Simulation summary

r²SCAN+rVV10 predicts that LiNi4Al8 (I4/mmm) has a magnetization M of 0.00 μB per atom.

HSE06 predicts that wurtzite beryllium oxide has a magnetization M of 0.00 μB per atom.

r²SCAN+rVV10 gives La<sub>5</sub>HgTe<sub>4</sub> (#87) a magnetization M of 0.00 μB per atom.

r2SCAN predicts that HfIr<sub>2</sub> (#65) has a magnetization M of 0.00 μB per atom.

r²SCAN+U predicts that GaMoO<sub>4</sub> (#109) has a magnetization M of 0.00 μB per atom.

r2SCAN predicts that NaAg<sub>7</sub>(P<sub>2</sub>O<sub>7</sub>)<sub>4</sub> (#5) has a magnetization M of 0.00 μB per atom.

r2SCAN predicts that Li<sub>3</sub>MnGa<sub>4</sub> (#139) has a magnetization M of 0.00 μB per atom.

r²SCAN+rVV10 predicts that V<sub>3</sub>GaC (#63) has a magnetization M of 0.00 μB per atom.

r²SCAN+rVV10 gives TlAsTe<sub>2</sub> (#160) a magnetization M of 0.00 μB per atom.

r²SCAN+rVV10 gives Ba3Co(CN)3 (P63/m) a magnetization M of 0.00 μB per atom.

r²SCAN+rVV10 gives In2SiSe (I-42d) a magnetization M of 0.00 μB per atom.

r²SCAN+rVV10 gives Cu<sub>2</sub>InAlSeS<sub>3</sub> (#1) a magnetization M of 0.00 μB per atom.

r2SCAN gives LaRh<sub>3</sub>Zn<sub>2</sub> (#191) a magnetization M of 0.00 μB per atom.

r2SCAN predicts that Hf<sub>11</sub>TiO<sub>12</sub>N<sub>8</sub> (#25) has a magnetization M of 0.00 μB per atom.

r2SCAN gives NaLiCdO2 (C2/m) a magnetization M of 0.00 μB per atom.

r²SCAN+rVV10 predicts that CaPtCd (#62) has a magnetization M of 0.00 μB per atom.

r²SCAN+rVV10 predicts that double perovskite Ba<sub>2</sub>TmNbO<sub>6</sub> (remark: 4f moments left out) has a magnetization M of 0.00 μB per atom.

r²SCAN+U gives Gd<sub>2</sub>Mo<sub>3</sub>O<sub>12</sub> (gadolinium molybdate) (#113) (remark: the magnetic order is undecided) a magnetization M of 0.00 μB per atom.

r2SCAN gives Ga<sub>2</sub>VO<sub>4</sub> (#74) a magnetization M of 0.00 μB per atom.

r²SCAN+rVV10 gives InGaBi<sub>2</sub> (#129) a magnetization M of 0.00 μB per atom.

r2SCAN predicts that BiAs<sub>3</sub> (#166) has a magnetization M of 0.00 μB per atom.

r2SCAN gives γ-tantalum oxynitride a magnetization M of 0.00 μB per atom.

r²SCAN+rVV10 gives NH<sub>4</sub>NO<sub>3</sub> phase II a magnetization M of 0.00 μB per atom.

HSE06+D3 predicts that Li2Pb2S3 (C2/m) has a magnetization M of 0.00 μB per atom.

r2SCAN gives FeV<sub>2</sub>Se<sub>4</sub> (#12) a magnetization M of 0.00 μB per atom.

r2SCAN predicts that Mo24InSi7 (Im-3) has a magnetization M of 0.00 μB per atom.

r2SCAN gives Lu2RuSn2 (Pbam) a magnetization M of 0.00 μB per atom.

r2SCAN predicts that TaFePd<sub>6</sub> (#123) has a magnetization M of 0.00 μB per atom.

r2SCAN predicts that Gd2Mn2O7 (Fd-3m) has a magnetization M of 1.82 μB per atom.

r2SCAN predicts that La3Rh2 (R-3) (remark: the magnetic order is undecided) has a magnetization M of 0.04 μB per atom.

r2SCAN predicts that NaCdAsO<sub>4</sub> (#62) has a magnetization M of 0.00 μB per atom.

r2SCAN gives MnNbSe<sub>5</sub> (#11) (remark: the magnetic order is undecided) a magnetization M of 0.00 μB per atom.